{"formula": "lanthanum copper telluride La₆CuTe₂", "sg": "P6̄2m", "xc": "r2SCAN+rVV10", "crystal density [g/cm^3]": 6.88}
{"formula": "strontium molybdenum oxide SrMoO₃", "sg": "C2/m", "xc": "r2SCAN+U", "crystal density [g/cm^3]": 5.99, "lab value": "SrMoO3 (cubic perovskite, Pm-3m): density = 6.127 g/cm³ (theoretical density)"}
{"formula": "chromium uranium sulfide CrUS₃", "sg": "Pnma", "xc": "DFT-r2SCAN", "crystal density [g/cm^3]": 6.48, "lab value": "density = 6.5 g/cm³ (ScYS3 type, single crystal, directly measured, not X-ray density)"}
{"formula": "barium gold indium antimonide Ba₂Au₃In₄Sb", "sg": "P4̄m2", "xc": "DFT-r2SCAN", "crystal density [g/cm^3]": 8.75}
{"formula": "SrAg4F12", "sg": "Im-3m", "xc": "DFT-r2SCAN", "crystal density [g/cm^3]": 4.27}
{"formula": "Ba4Mg2RhCu", "sg": "P-6m2", "xc": "r2SCAN+rVV10", "crystal density [g/cm^3]": 3.97}
{"formula": "strontium iron tantalum oxide Sr₃FeTa₂O₉", "sg": "C2/m", "xc": "r2SCAN+U", "crystal density [g/cm^3]": 6.98}
{"formula": "C₆H₆CrN₄S₂", "sg": "P2₁2₁2₁", "xc": "r2SCAN+rVV10", "crystal density [g/cm^3]": 1.71}